Within r²SCAN, a zirconium-site vacancy in baddeleyite (zirconium oxide) (remark: v_Zr can rearrange into a lower defect) is found to have a metastable transition level above valence band (-2/-3) of 1.39 eV and a metastable transition level above valence band (-3/-4) of 1.05 eV.